According to GGA-PBEsol, sulfur substituting for nitrogen (next to 2 Nb and 4 Ta) in TaNb2N3 (Amm2) (6.67% S doping) has a lattice constant a of 2.887 Å, a lattice constant b of 2.961 Å, a lattice constant c of 15.38 Å, a mean distance from the doped site to its 6 nearest neighbours of 2.337 Å and a change in volume per atom of 2.853 %.